Calculated properties

DFT (r2SCAN) run on Mg5Au4Zn2 (C2/m, no. 12) finished: real part of the dielectric constant at a wavelength of 633 nm = -15, imaginary permittivity ε″ at 633 nm = 20
hybrid DFT (HSE06) run on MgHfPd2Bi2 (I-42d, no. 122) finished: calculated electronic band gap E_g with SOC included = 0.00 eV
DFT (r2SCAN) run on Ti2FeRh5 (Pbam, no. 55) finished: avg. Bader vol. (Ti) = 8.9 Å3, avg. Bader vol. (Fe) = 10.6 Å3, avg. Bader vol. (Rh) = 16.6 Å3
r2SCAN+rVV10 run on TlInICl (R3m, no. 160) finished: EFG V_zz (Tl) = -4.98 ×10²¹ V/m², Tl-site field-gradient asymmetry parameter = 0.00, EFG V_zz (In) = -0.98 ×10²¹ V/m², In-site field-gradient asymmetry parameter = 0.00, In quadrupolar coupling constant C_Q (absolute value) = 18.3 MHz, highest NQR transition frequency for In = 3.04 MHz